Simulation summary

With HSE03, we obtain for CuLiHBr(11-20) (#160) (film thickness 7.5 Å) an ionization potential of 6.0 eV. Calculations on TiZrO4(100) (#51) (film thickness 7.8 Å) with r²SCAN+D3(BJ) yield an ionization potential of 6.9 eV.